Calculated properties

1. Cd4SbAsBr2 in I-4: PET-OMat-S (machine-learned potential) average volume per atom 34.9 Å³/atom
2. SrAgBi intermetallic in I4_1md, No. 109, under 4 GPa pressure: r2SCAN relative change in volume ΔV/V0 -7.846 %
3. Cu3Ga2Al intermetallic in P4/mmm, No. 123: LDA DOS near EF (about ±0.2 eV) 0.250 states/eV per atom
4. scandium indium nitride ScInN2 in P-3m1, No. 164: PET-OMAD-S (machine-learned potential) (remark: without LO-TO splitting) highest phonon wavenumber at q = 0 (without LO–TO splitting) 630 cm^-1
5. 3C-silicon carbide, (111) plane strained biaxially by +4.5%, remaining dimensions unchanged: LAK calculated band gap 2.04 eV; vs expt.: unstrained SiC (3C, F-43m): band gap 2.4 eV (indirect, low temperature)
6. ZrRhPtPd intermetallic in Pmmm, No. 47: PBEsol formation energy -0.89 eV per atom
7. RbInSnBr6 in P312: HSE06 calculated band gap 2.88 eV
8. orthorhombic ruthenium diboride, biaxially strained by +1% in the (100) plane: PBEsol lowest ω_opt(Γ) (< 0 if imaginary) 137.7 cm^-1
9. Al3GaSnSb2Te in Cm: PET-OMAD-S (machine-learned potential) formation energy -0.10 eV per atom
10. γ-GaSe in R3m, -2% uniaxial strain along [1-100]: HSE06+D3 lattice parameter c 24.66 Å, ρ_calc 4.979 g cm⁻³, average nearest-neighbor distance ⟨dNN⟩ 2.441 Å, shortest bond length from Ga to its first coordination sphere 2.440 Å, first-shell Ga bond distance (max.) 2.455 Å, mean transverse normal strain 0.427 %; vs expt.: unstrained GaSe (hexagonal): density 5.03 g/cm³ (300 K); unstrained GaSe (γ, R3m): a = 3.755, c = 23.92 Å
11. GaAlIn2PAs3 in Pmm2, No. 25: PET-OMAD-S (machine-learned potential) formation energy -0.28 eV per atom
12. SrRhGa3 intermetallic in I4mm, No. 107: r2SCAN basal-plane ρe-ph at 300 K 24.36 micro-ohm cm, c-axis ρe-ph at 300 K 38.57 micro-ohm cm, electron-phonon interaction constant lambda 0.714, electron mean free path at 300 K 4.825 nm
13. cadmium scandium selenide CdSc2Se4 in P-42m, No. 111: AM05 ⟨ε∞⟩ 6.131, direction-averaged n(0) 2.476, birefringence (ne − no) -0.056
14. Ge5Si3 in Pm, No. 6, (001) plane strained biaxially by +3.6%, remaining dimensions unchanged: GFN1-xTB (tight binding) lowest ω_opt(Γ) (< 0 if imaginary) 60.73 cm^-1
15. barium oxide (BaO) in P6_3mc, No. 186, in the unit cell of PbO: r2SCAN+rVV10 lowest ω_opt(Γ) (< 0 if imaginary) 31.76 cm^-1
16. Y2Pt3PdAl2 intermetallic in P3m1, No. 156: AM05 average volume per atom 18.2 Å³/atom
17. Ca2Rh in I4/mmm: PBEsol θD^el 231.3 K
18. In5B2AsSb6 in R3m, No. 160: PET-OMAD-S (machine-learned potential) bulk modulus B 51 GPa
19. titanium ditelluride (TiTe2) in P6_3/mmc, No. 194: LDA DOS near EF (about ±0.2 eV) 0.794 states/eV per atom
20. Sc3Ru2Cd in P4/mmm: PBEsol+SOC (remark: doubtful) DOS near EF (about ±0.2 eV) 0.663 states/eV per atom
21. SrMnGe in P4/nmm, +1% uniaxial strain along [001]: PBEsol total magnetic moment per atom 0.73 μB/atom
22. TaNiGa intermetallic in I4mm, No. 107: LDA formation energy -0.34 eV per atom
23. Co2HfGa intermetallic in P4/mmm, No. 123, biaxially strained by +1.5% in the (001) plane: HSE06 (remark: doubtful) total energy per atom referenced to zero strain 5.861 meV per atom
24. MgCuGaSe3 in Cm: r2SCAN average volume per atom 23.3 Å³/atom